Computed values

- tetragonal TaPt2Al5 intermetallic [No. 139]: MACE-MPA-0 (machine-learned potential) lowest optical phonon at the zone centre (negative if imaginary) 56.32 cm⁻¹